Computed values

With PBEsol ΔSCF on HSE06 geometries, we obtain for a Si atom (bonded to 1 H at 1.47 Å, 1 N at 1.71 Å and 2 Si at 2.33 to 2.35 Å; bonded to the added H; 1.2 Å into the Si from the interface) at interstitial H (charge 0; spin moment 1 μB; at the interface) in a stack of Si4O5N2 layer on the (001) surface of silicon (remark: atoms' shifts narrowly missed their lab check; one small model of the interface; atoms move off their sites; the frozen core made Si's shifts 12% too large in test molecules) an initial-state part of ΔEB(Si 2p) w.r.t. the mean EB of interior sites in the Si with the defect absent of -0.13 eV and a Si 2p BE shift due to core-hole screening, relative to the mean line inside the Si in the absence of the defect of 0.51 eV.